Calculated properties

* organosilicate glass (SiCOH) with two methyl groups to three Si (modelled as Si27C18O45H54), one He atom, at one cell's lowest site, centred 2.76 Å from the nearest atom of the undisturbed glass, closest contact He to H 2.78 Å: PBE0-D3(BJ) on r2SCAN+rVV10 geometries (remark: not checked against measurements; the glass is a bond-switching model) energy of solution from the gas phase (negative if energetically favourable) -0.04 eV